optB88-vdW run on monoclinic Ga₄AlBAs₄Sb₂ in Cm (remark: doubtful: it includes the strain energy of another functional's geometry) finished: energy of mixing from Ga2BAs2Sb and Ga2AlAs2Sb in the Imm2 structure = 16.30 meV/atom